[the Bethe-Salpeter equation (on r2SCAN's bands)] GaAlBr₄ (Pnna): BSE binding energy of the lowest singlet exciton = 0.895 eV, energy of the first bright exciton relative to the lowest singlet exciton = 20 meV, energy of the first non-dark singlet exciton relative to the lowest singlet = 20 meV, total oscillator strength per unit volume of the lowest-energy bright exciton = 3.49 per nm³, first bright exciton's oscillator strength in its most strongly absorbed polarisation = 10.5 per nm³, singlet–triplet energy gap ΔEST = 811.5 meV
[the Bethe-Salpeter equation (on r2SCAN's bands)] Na₁₆O₇ (Fm-3m), gap: G0W0: BSE binding energy of the lowest singlet exciton = 0.308 eV, total oscillator strength per unit volume of the lowest-energy bright exciton = 4.49 per nm³, first bright exciton's oscillator strength in its most strongly absorbed polarisation = 4.5 per nm³, singlet–triplet energy gap ΔEST = 327.7 meV
[the Bethe-Salpeter equation (on r2SCAN's bands)] Cs₂(NO₂)Cl (Pmm2): BSE binding energy of the lowest singlet exciton = 3.669 eV, S1–T1 exciton energy gap = 1055.4 meV
[the Bethe-Salpeter equation (on r2SCAN's bands)] BaSbO₂Cl (Cmcm): BSE binding energy of the lowest singlet exciton = 0.788 eV, singlet–triplet energy gap ΔEST = 387.6 meV
[the Bethe-Salpeter equation (on r2SCAN's bands)] RaGeO3 (C2/c), gap: G0W0: BSE binding energy of the lowest singlet exciton = 0.737 eV, energy of the first bright exciton relative to the lowest singlet exciton = 249 meV, energy of the first non-dark singlet exciton relative to the lowest singlet = 0.000 meV, total oscillator strength per unit volume of the lowest-energy bright exciton = 0.50 per nm³, first bright exciton's oscillator strength in its most strongly absorbed polarisation = 1.5 per nm³, singlet–triplet energy gap ΔEST = 185.1 meV
[the Bethe-Salpeter equation (on r2SCAN's bands)] InRhF₆ (R-3): BSE binding energy of the lowest singlet exciton = 3.510 eV, energy difference ΔE between the lowest bright exciton and the lowest singlet state = 2824 meV, total oscillator strength per unit volume of the lowest-energy bright exciton = 0.20 per nm³, first bright exciton's oscillator strength in its most strongly absorbed polarisation = 0.3 per nm³, singlet–triplet energy gap ΔEST = 602.5 meV
[the Bethe-Salpeter equation (on r2SCAN's bands)] RbReO2Cl4 (P1): BSE binding energy of the lowest singlet exciton = 1.593 eV, energy of the first bright exciton relative to the lowest singlet exciton = 621 meV, total oscillator strength per unit volume of the lowest-energy bright exciton = 0.13 per nm³, first bright exciton's oscillator strength in its most strongly absorbed polarisation = 0.4 per nm³, singlet–triplet energy gap ΔEST = 85.5 meV
[the Bethe-Salpeter equation (on r2SCAN's bands)] KYOsH₆ (F-43m): BSE binding energy of the lowest singlet exciton = 0.739 eV, energy of the first bright exciton relative to the lowest singlet exciton = 256 meV, total oscillator strength per unit volume of the lowest-energy bright exciton = 0.91 per nm³, singlet–triplet energy gap ΔEST = 149.7 meV
[the Bethe-Salpeter equation (on r2SCAN's bands)] K₂PdCl₄ (P4/mmm): BSE binding energy of the lowest singlet exciton = 2.423 eV, energy of the first bright exciton relative to the lowest singlet exciton = 2066 meV, singlet–triplet energy gap ΔEST = 577.6 meV
[the Bethe-Salpeter equation (on r2SCAN's bands)] Lu₄O₅S (P-3m1): BSE binding energy of the lowest singlet exciton = 0.299 eV
[the Bethe-Salpeter equation (on r2SCAN's bands)] Cs₂ZrI₂Cl₄ (I4/mmm): BSE binding energy of the lowest singlet exciton = 1.283 eV, energy of the first bright exciton relative to the lowest singlet exciton = 119 meV, total oscillator strength per unit volume of the lowest-energy bright exciton = 0.36 per nm³, first bright exciton's oscillator strength in its most strongly absorbed polarisation = 0.5 per nm³, singlet–triplet energy gap ΔEST = 220.3 meV
[the Bethe-Salpeter equation (on r2SCAN's bands)] BPH₄ (Amm2): BSE binding energy of the lowest singlet exciton = 1.092 eV, energy of the first bright exciton relative to the lowest singlet exciton = 0.000 meV, total oscillator strength per unit volume of the lowest-energy bright exciton = 11.72 per nm³, first bright exciton's oscillator strength in its most strongly absorbed polarisation = 35.2 per nm³, singlet–triplet energy gap ΔEST = 304.5 meV